Simulation summary

| Crystal | Case | Theory | Remark | Average energy of the spin-majority W d-derived level within the conduction band, referenced to the valence-band maximum [eV] | E$_{min}$(W d, majority spin, CB) − E$_{VBM}$ [eV] | top of the W d level in the majority-spin channel of the conduction band above the valence band maximum [eV] | Fractional occupation of the majority-spin W d level in the CB [%] | Localization on W of the majority-spin W d level in the CB [%] |
|---|---|---|---|---|---|---|---|---|
| W-doped InGaZnO$_{4}$ (R3m, 4% of Ga sites, 4.9×10²⁰ cm⁻³) | crystal with Ga and Zn in separate layers, periodic array of neutral dopants, at the undoped r2SCAN lattice, site symmetry 3m, no spin-orbit coupling | TASK on r2SCAN geometries | not checked against measurements; another form is close in energy, and other methods may prefer it | 3.92 | 3.85 | 4.04 | 0.0 | 54 |
| MgZnO$_{2}$ (Pmc2₁) with W replacing 3.12% of the Mg atoms, a dopant density of 6.6×10²⁰ cm⁻³ | ordered alloy, periodic array of neutral dopants, at the undoped r2SCAN lattice, site symmetry m, no spin-orbit coupling | r2SCAN | not checked against measurements; another form is close in energy, and other methods may prefer it | 4.44 | 4.32 | 4.58 | 0.0 | 63 |